Simulation summary

* Al<sub>2</sub>OSc<sub>6</sub> (Fm-3m, no. 225), N-for-O substitution, 1-in-4 replacement: HSE06 hybrid DFT substitution energy 1.74 eV
* As<sub>2</sub>GeHf<sub>6</sub> (P31m, no. 157), Nb-for-Hf substitution (12-fold site), 1-in-18 replacement: r2SCAN+D3(BJ) substitution energy 0.47 eV